Ti3Cu2 in I4/mmm by PET-OMAD-S (machine-learned potential) -> formation energy from the elements -0.1 eV per atom
ScPdIn5 in P4/mmm by PET-OMAD-S (machine-learned potential) -> minimum optical phonon frequency ω_min at the Γ point (imaginary modes negative) 70.73 cm⁻¹
Bi2O2Se in I4/mmm by HSE06 -> calculated min. direct gap 2.186 eV
Cd5MgS4TeSe in Pm by PBEsol -> formation energy from the elements -0.7 eV per atom